First-principles data

Calculations on ScBi2AlO6 (R3) with vdW-DF-C09 yield an elastic constant C13 of 108.8 GPa, an elastic constant C33 of 163.9 GPa, an elastic constant C44 of 58.03 GPa, a Poisson's ratio (Hill average) of 0.334, a longitudinal speed of sound in a polycrystal of 5.539 km/s and a transverse speed of sound in a polycrystal of 2.763 km/s.